Simulation summary

## PdGeF6 in P-31c
DFT (r2SCAN) results
mean phonon frequency (Pd): 155 cm-1
mean phonon frequency (Ge): 309 cm-1
mean phonon frequency (F): 338 cm-1

## InAl2As3 in Cc
r2SCAN+rVV10 results
mean phonon frequency (In): 125 cm-1
mean phonon frequency (Al): 301 cm-1
mean phonon frequency (As): 176 cm-1

## PbB2O3F2 in P31m
DFT (r2SCAN) results
mean phonon frequency (Pb): 78 cm-1
mean phonon frequency (B): 847 cm-1
mean phonon frequency (O): 578 cm-1
mean phonon frequency (F): 356 cm-1

## Ca2Hf3O8 in C2/m
DFT (r2SCAN) results
mean phonon frequency (Ca): 216 cm-1
mean phonon frequency (Hf): 161 cm-1
mean phonon frequency (O): 439 cm-1

## Sc2AsTe in P6_3/mmc
DFT (r2SCAN) results
mean phonon frequency (Sc): 195 cm-1
mean phonon frequency (As): 173 cm-1
mean phonon frequency (Te): 116 cm-1

## Ga3AlP4 in P-43m
DFT (r2SCAN) results
mean phonon frequency (Ga): 179 cm-1
mean phonon frequency (Al): 318 cm-1
mean phonon frequency (P): 317 cm-1

## Gd7LuO12 in I2_12_12_1
DFT (r2SCAN) results
mean phonon frequency (Gd): 143 cm-1
mean phonon frequency (Lu): 137 cm-1
mean phonon frequency (O): 388 cm-1

## Mg(ClO3)2·2H2O in P2_1/c
r2SCAN+rVV10 results
mean phonon frequency (Mg): 315 cm-1
mean phonon frequency (H): 1670 cm-1
mean phonon frequency (Cl): 494 cm-1
mean phonon frequency (O): 432 cm-1

## Ba3ZnTiWO9 in P6_3mc
DFT (r2SCAN) results
mean phonon frequency (Ba): 99 cm-1
mean phonon frequency (Zn): 163 cm-1
mean phonon frequency (Ti): 343 cm-1
mean phonon frequency (W): 187 cm-1
mean phonon frequency (O): 399 cm-1

## V4SiSe4S4 in F-43m
DFT (r2SCAN) results
mean phonon frequency: 228 cm-1
Debye temperature of the mean phonon frequency: 438 K
widest phonon gap: 42 cm-1
zero point energy: 42.4 meV/atom
isochoric specific heat at 298 K: 0.427 J/(g K)

## AgRhS2 in P2_1/m
DFT (r2SCAN) results
mean phonon frequency (Ag): 83 cm-1
mean phonon frequency (Rh): 205 cm-1
mean phonon frequency (S): 313 cm-1

## mawsonite (Cu6Fe2SnS8)
DFT (r2SCAN) results
mean phonon frequency (Cu): 120 cm-1
mean phonon frequency (Fe): 205 cm-1
mean phonon frequency (Sn): 142 cm-1
mean phonon frequency (S): 268 cm-1

## lead titanate in P2/c
DFT (r2SCAN) results
mean phonon frequency (Pb): 84 cm-1
mean phonon frequency (Ti): 378 cm-1
mean phonon frequency (O): 375 cm-1

## Ca2AgRh3O8 in R3m
DFT (r2SCAN) results
mean phonon frequency (Ag): 88 cm-1
mean phonon frequency (Ca): 231 cm-1
mean phonon frequency (Rh): 252 cm-1
mean phonon frequency (O): 450 cm-1

## C6ON2S4F in Cmc2_1
r2SCAN+rVV10 results
mean phonon frequency (C): 864 cm-1
mean phonon frequency (O): 470 cm-1
mean phonon frequency (N): 614 cm-1
mean phonon frequency (S): 292 cm-1
mean phonon frequency (F): 353 cm-1

## Ag3SbS4 in I-42m
DFT (r2SCAN) results
mean phonon frequency (Ag): 64 cm-1
mean phonon frequency (Sb): 150 cm-1
mean phonon frequency (S): 230 cm-1

## SrYCuS3 in Pnma
DFT (r2SCAN) results
mean phonon frequency (Sr): 107 cm-1
mean phonon frequency (Y): 151 cm-1
mean phonon frequency (Cu): 120 cm-1
mean phonon frequency (S): 235 cm-1

## β-zirconium oxide phosphate
DFT (r2SCAN) results
mean phonon frequency (Zr): 235 cm-1
mean phonon frequency (P): 658 cm-1
mean phonon frequency (O): 498 cm-1

## CeTi2O6 in C2/c
DFT (r2SCAN) results
mean phonon frequency (Ce): 130 cm-1
mean phonon frequency (Ti): 301 cm-1
mean phonon frequency (O): 413 cm-1

## GeS2 in Ibam
r2SCAN+rVV10 results
mean phonon frequency (Ge): 207 cm-1
mean phonon frequency (S): 248 cm-1

## Al2VCl8 in C2/c
r2SCAN+U+rVV10 results
mean phonon frequency (Al): 361 cm-1
mean phonon frequency (V): 201 cm-1
mean phonon frequency (Cl): 184 cm-1

## barium zinc fluoride in Cmc2_1
DFT (r2SCAN) results
mean phonon frequency (Ba): 98 cm-1
mean phonon frequency (Zn): 193 cm-1
mean phonon frequency (F): 252 cm-1

## CsNa3Li12Ge4O16 in I4/m
DFT (r2SCAN) results
mean phonon frequency (Cs): 89 cm-1
mean phonon frequency (Na): 145 cm-1
mean phonon frequency (Li): 416 cm-1
mean phonon frequency (Ge): 297 cm-1
mean phonon frequency (O): 421 cm-1

## Ag2Sc2GeO6 in C2/m
DFT (r2SCAN) results
mean phonon frequency (Ag): 107 cm-1
mean phonon frequency (Sc): 276 cm-1
mean phonon frequency (Ge): 264 cm-1
mean phonon frequency (O): 456 cm-1

## BiAs3Se6 in P2_1/m
r2SCAN+rVV10 results
mean phonon frequency (Bi): 70 cm-1
mean phonon frequency (As): 135 cm-1
mean phonon frequency (Se): 127 cm-1

## Zr9Mo4Fe in P63/mmc
DFT (r2SCAN) results
mean phonon frequency (Zr): 141 cm-1
mean phonon frequency (Mo): 163 cm-1
mean phonon frequency (Fe): 167 cm-1

## YMgCu4 in F-43m
DFT (r2SCAN) results
mean phonon frequency (Y): 138 cm-1
mean phonon frequency (Mg): 223 cm-1
mean phonon frequency (Cu): 149 cm-1

## NaAlSe2 in I4/mcm
DFT (r2SCAN) results
mean phonon frequency (Na): 101 cm-1
mean phonon frequency (Al): 310 cm-1
mean phonon frequency (Se): 136 cm-1

## yttrium niobate in I4_1/amd
DFT (r2SCAN) results
mean phonon frequency (Y): 174 cm-1
mean phonon frequency (Nb): 284 cm-1
mean phonon frequency (O): 411 cm-1

## Ni2Sc2O7 in Fd-3m
r2SCAN+U results
mean phonon frequency (Ni): 368 cm-1
mean phonon frequency (Sc): 240 cm-1
mean phonon frequency (O): 493 cm-1

## tetragonal double perovskite Sr2GaSbO6
DFT (r2SCAN) results
mean phonon frequency (Sr): 137 cm-1
mean phonon frequency (Ga): 229 cm-1
mean phonon frequency (Sb): 256 cm-1
mean phonon frequency (O): 407 cm-1

## PtGeS4 in C2/m
r2SCAN+rVV10 results
mean phonon frequency (Pt): 160 cm-1
mean phonon frequency (Ge): 187 cm-1
mean phonon frequency (S): 285 cm-1